Crystal  Symmetry  Theory  Remark  E<sub>form</sub> [eV per atom]  lab value
K<sub>2</sub>Li<sub>4</sub>BiSb  Pmm2  PBEsol  -  -0.54  -
CdGa<sub>2</sub>Te<sub>2</sub>Se<sub>2</sub>  C2  LDA  doubtful: it includes the strain energy of another functional's geometry  -0.43  -
SrSnHgO<sub>2</sub>Cl<sub>2</sub>  Cm  PBEsol+D3(BJ)  doubtful: it includes the strain energy of another functional's geometry  -1.66  -
LaBiAl2O6  Imm2  LDA  -  -2.97  -
Rb<sub>2</sub>InBiBr<sub>6</sub>  R3  HSE06  -  -1.30  -
Ta2NbAsP2  Amm2  PBEsol  -  -0.92  -
CsAgAu<sub>2</sub>Se<sub>2</sub>  C2/m  PBEsol  -  -0.41  -
CrMoRu  Imma  revTPSS  doubtful: it includes the strain energy of another functional's geometry  0.25  -
Sc<sub>2</sub>CuAgSe<sub>4</sub>  Cm  LDA  doubtful: it includes the strain energy of another functional's geometry  -1.05  -
BaSrGe  F-43m  MS-PBEl  -  -0.48  -
IrPtGe4  P4/mmm  r²SCAN  -  -0.27  -
Ti<sub>3</sub>Te  Pm-3n  SCAN+rVV10  -  -0.42  -
Cs<sub>4</sub>BeSb<sub>2</sub>  R-3m  LDA  -  -0.41  -
BaInGeH  P3m1  PBEsol  -  -0.49  -
HfTiNS  P63mc  r²SCAN  -  -1.72  -
β-MoB<sub>2</sub>  R-3m  PBEsol  -  -0.49  MoB2 (hexagonal, P6/mmm): formation enthalpy -96.2 kJ/mol (298 K)